DFT results

β-gallium oxide in No. 12, beryllium substituting for gallium paired with lithium in an interstitial position (Be_Ga–Li_i), charge 0, on the Ga site with 4 O at 1.84 to 1.87 Å, atom: O with 1 Be at 1.59 Å, 1 Li at 1.79 Å and 2 Ga at 1.97 Å, 1.6 Å from the defect | PBEsol ΔSCF on r²SCAN geometries (remark: such values missed their lab check) | O 1s core-level shift relative to the same site in the perfect crystal 0.16 eV | ΔEB(O 1s) relative to the perfect-crystal O site average -0.06 eV
bare Pt(111), O atom (in O2; bonded to O, and to 2 Pt of the surface) of reacted O3 (split into O2 (on Pt) and O (on Pt)), coverage 0.94 per nm² | PBEsol ΔSCF on r²SCAN+rVV10 geometries (remark: not checked against measurements; other products may be lower) | core-level O 1s binding-energy shift (relative to O bonded to 2 O in gaseous O3, after adding the adsorbate-free surface's work function) -9.76 eV
amorphous In-Ga mixed oxide with a molar In-to-Ga ratio of 3:1, O atom (neighbours Ga at 1.88 Å (which has 4 O), In at 2.09 Å (5 O), In at 2.15 Å (5 O); 2.45 Å from the defect) at an O vacancy holding one H (charge +1; as H on metal; the missing O was bonded to 3 In and 1 Ga; nearest metals Ga at 1.8 Å, In at 2.2 Å, In at 2.3 Å, In at 2.8 Å and Ga at 3.4 Å) | LAK ΔSCF on r²SCAN geometries (remark: not checked against measurements; a learned potential made the glass; without the cell's charged background, about 0.2 eV higher per unit of positive charge) | O 1s core-level binding energy shift relative to the O average in the defect-free film 0.60 eV
amorphous SiO2 film with W(110) top and bottom electrodes and 1.8 × 10¹⁴ cm⁻² of extra oxygen, added O atom (bonded to 3 W at 1.99 to 2.13 Å; 1.2 Å outside the electrode's outer plane) at interstitial O (1.2 Å outside the electrode's outer plane) in a stack | LAK ΔSCF on r²SCAN geometries (remark: atoms' shifts narrowly missed their lab check; one small model of the interface; the stack has a lower, rebuilt form; the shift's zero is unsure by a few tenths of an eV) | O 1s binding energy shift with respect to the average in defect-free amorphous SiO2 at 3–5.5 Å from the metal -2.34 eV
amorphous In-Ga oxide (In:Ga = 2:1), O atom (neighbours Ga at 1.82 Å (which has 4 O), Ga at 1.94 Å (5 O), In at 2.16 Å (6 O)), defect-free, quenched sample 5 | HSE06 ΔSCF on r²SCAN geometries (remark: not checked against measurements; a learned potential made the glass) | O 1s core-level binding energy shift relative to the O average in the defect-free film -0.31 eV
amorphous Ga-Zn mixed oxide with a molar Ga-to-Zn ratio of 1:2, O atom (neighbours Ga at 1.77 Å (which has 3 O), Zn at 1.98 Å (4 O), Zn at 2.04 Å (4 O); 3.35 Å from the defect) at an O vacancy (charge +2; the missing O was bonded to 1 Ga and 2 Zn; nearest metals Zn at 1.7 Å, Ga at 2.6 Å, Zn at 3.1 Å, Zn at 3.2 Å and Ga at 3.3 Å) | LAK ΔSCF on r²SCAN geometries (remark: not checked against measurements; a learned potential made the glass; without the cell's charged background, about 0.2 eV higher per unit of positive charge) | O 1s core-level binding energy shift relative to the O average in the defect-free film 0.60 eV
amorphous Ga-Zn mixed oxide with a molar Ga-to-Zn ratio of 1:1, O atom (neighbours Ga at 1.84 Å (which has 4 O), Ga at 1.85 Å (4 O), Ga at 2.01 Å (5 O)), quenched, defect-free, sample ID 4 | LAK ΔSCF on r²SCAN geometries (remark: not checked against measurements; a learned potential made the glass) | O 1s core-level binding energy shift relative to the O average in the defect-free film 0.43 eV
amorphous InGaZnO4 with an amorphous Al2O3 overlayer, O atom (bonded to 3 Al at 1.77 to 1.95 Å; 2.9 Å from the defect's centre; 2.7 Å into the amorphous Al2O3 from the interface) at an O vacancy with added S (charge 0; 5.3 Å into the amorphous Al2O3 from the interface) in a stack | PBEsol ΔSCF on HSE06 geometries (remark: atoms' shifts narrowly missed their lab check; one small model of the interface) | EB(O 1s, with defect) − EB(O 1s, same atom without defect) -0.22 eV | ΔEB^initial(O 1s) vs. the same atom without the defect -0.03 eV | final-state relaxation contribution to the O 1s BE shift vs. the same atom with no defect -0.19 eV